Simulation summary

Task: estimate the DFT (r2SCAN) result for an O atom (bonded to 1 In, 1 Ga and 2 Zn; 3.27 Å from the defect) at an O vacancy holding one H (charge -1; as H on metal; the missing O was bonded to 1 In, 1 Ga and 2 Zn; nearest metals Zn at 1.9 Å, Zn at 2.1 Å, In at 2.7 Å, Ga at 2.7 Å and Zn at 3.1 Å) in amorphous InGaZnO4 (remark: such values missed their lab check; a learned potential made the glass; metals trap two of the electrons, and in HSE06 such forms are almost never as stable as charge +1).
Answer: C_Q (e²qQ/h) of ¹⁷O 2.17 MHz and EFG asymmetry parameter η 0.46

Task: estimate the PBEsol on HSE06 geometries result for the As–F complex (As_Si–F_i) in quartz (SiO2) [P3221] (charge -1, spin 1/2, about C1 symmetry, nucleus: As with 4 O at 1.77 to 1.86 Å and 1 F at 1.84 Å, part of the defect and with the most spin) (remark: this charge is never the stable one; the isotropic part lacks core polarization; in a test radical the isotropic part was over 25% off the all-electron value).
Answer: ⁷⁵As isotropic hfcc 4575 MHz and ⁷⁵As anisotropic HFCC (A∥ − A_iso)/2 74.5 MHz

Task: estimate the PBE0-D3(BJ)/SMD//B3LYP-D4 result for the aqueous cleavage of the Ge-Cl bond of Ge(OH)3-Cl by water (3 further explicit waters, in pure water, associative path) (remark: this method missed its lab check; in ωB97M-V/SMD it lies below a neighboring minimum, so is no barrier from that side).
Answer: ΔG of TS2 vs. separated reactants (H transfer, 25 °C) 12.4 kJ mol⁻¹

Q: What does ωB97M-V//ωB97X-D3(BJ) give for the gas-phase dissociative electron attachment e⁻ + Fe(OH)(Me-amd) → Fe(Me-amd) + OH⁻ (Me-amd: N,N'-dimethylacetamidinato) (remark: not checked against measurements; a ground state's spin is unsure)?
A: The thermodynamic threshold (T = 0 K) is 3.13 eV.

Task: estimate the CCSD(T)//PBE0-D3(BJ) result for the gas-phase reaction RhCp(CO)(NCMe) → RhCp(CO) + MeCN (NCMe: acetonitrile) (remark: not checked against measurements; a ground state's spin is unsure).
Answer: enthalpy of bond dissociation at 298 K 135.8 kJ mol⁻¹

Task: estimate the LAK on r2SCAN geometries result for a Zn atom (neighbours O at 1.97, 2.02, 2.03 and 2.05 Å; H at 1.71 Å; nearest metal Zn at 2.79 Å; 1.71 Å from the defect) at interstitial H (charge 0; as H on metal; nearest metals Zn at 1.7 Å, Zn at 2.1 Å, Zn at 2.5 Å, Zn at 2.8 Å and Zn at 3.1 Å) in amorphous oxide of In and Zn in the atomic ratio 1:3 (remark: a learned potential made the glass; the structure isn't a minimum in HSE06; the isotropic part lacks core polarization; this form is never the stable one in HSE06).
Answer: ⁶⁷Zn isotropic hyperfine parameter A_iso -45.0 MHz, ⁶⁷Zn hyperfine coupling A_xx (smallest-magnitude principal value) -22.4 MHz, principal ⁶⁷Zn hyperfine coupling constant of intermediate magnitude -46.2 MHz and principal value of A(⁶⁷Zn) with the largest magnitude -66.5 MHz

Task: estimate the rev-vdW-DF2 result for Mo(110) with adsorbed CH3 (remark: this method missed its lab check).
Answer: adsorption energy E_ads (negative = bound) -2.68 eV and formation energy (reference species: CH4(g), H2(g)) -0.22 eV

Task: estimate the HSE06-D3(BJ)//r2SCAN+rVV10 result for the reaction O-H* + MoCl5 → O-MoCl4* + HCl at a full inhibitor layer of HCOOH (bound by HCOOH + OH* → CHO2* + H2O; 4.5 per nm²) on amorphous Al2O3 with 7.2×10¹⁴ OH/cm² (1.11 nm² supercell) (remark: not checked against measurements; an unconfirmed saddle; one patch of a glass that a learned potential made; other bonds change too; the slab has a lower form).
Answer: E_TS relative to the separated reactants 0.65 eV, ΔE‡ (from the adsorbed state) 2.12 eV and ΔE_TS, inhibited minus uninhibited surface, each at its best site 2.09 eV